First-principles data

With SevenNet-l3i5+D3(BJ) (machine-learned potential), we obtain for BiTeF (space group P3m1) a VRH shear modulus G of 14.03 GPa, a VRH-averaged elastic modulus E of 37.44 GPa, an elastic constant C11 of 91.30 GPa, an elastic constant C12 of 48.65 GPa, an elastic constant C13 of 32.36 GPa and an elastic constant C33 of 27.54 GPa. Calculations on YNiO2 (space group P4/mmm) (with the lattice vectors of LaNiO2) with MACE-MPA-0 (machine-learned potential) yield a VRH shear modulus G of 48.14 GPa, a VRH-averaged elastic modulus E of 109.6 GPa, an elastic constant C11 of 136.1 GPa, an elastic constant C12 of 65.14 GPa, an elastic constant C13 of -12.45 GPa and an elastic constant C33 of 120.0 GPa.